r2SCAN meta-GGA predicts that BiTi63 (Fmm2) has a volume of 17.4 A^3/atom. HSE06 hybrid DFT gives SnGaIn3Sb2Te (Cm) a calculated Eg of 0.42 eV. r2SCAN meta-GGA predicts that Al28Nb14C35O (R3) (ISPIN = 1) has a ρ of 4.71 g/cm³, a cohesive energy per atom of 6.22 eV/atom and a density of states at the Fermi level of 0.136 per eV per atom. r2SCAN+rVV10 predicts that RbAgSn3 (I4mm) (element: Sn) has a site-to-site spread in ¹¹⁹Sn isomer shift (δ_max − δ_min) of 0.25 mm/s and a ¹¹⁹Sn quadrupole splitting of 1.18 mm/s.